{"formula": "Bi transport along the Σ11 (113)/[1-10] symmetric tilt grain boundary in face-centred cubic Rh", "xc": "RPBE", "remark": "the same calculation in r2SCAN missed its lab check", "diffusion barrier of the Bi_RhV_Rh pair along [1-10] [eV]": 1.63, "diffusion barrier of the Bi_RhV_Rh pair along [33-2] [eV]": 2.24}